## OsTc₃N₂ (P-6m2)
DFT-r2SCAN results
net moment: 0.0 μB/atom

## Na6PdSc2O7 (P-1)
r²SCAN+rVV10 results
net moment: 0.0 μB/atom

## Bi6ThO12 (P1)
r²SCANh results
net moment: 0.0 μB/atom

## PbZrTiSnO₆ (R3m)
DFT-r2SCAN results
net moment: 0.0 μB/atom

## YBe2(BO3)2(OH)·H2O (P1)
r²SCAN+rVV10 results
net moment: 0.0 μB/atom

## Mg3Si(BO3)2(CO3)2 (R-3)
r²SCAN+rVV10 results
net moment: 0.0 μB/atom

## Zn₁₃Sb₈As₂ (C2)
DFT-r2SCAN results
net moment: 0.0 μB/atom

## Ti3SnO8 (Immm)
B3LYP results
net moment: 0.0 μB/atom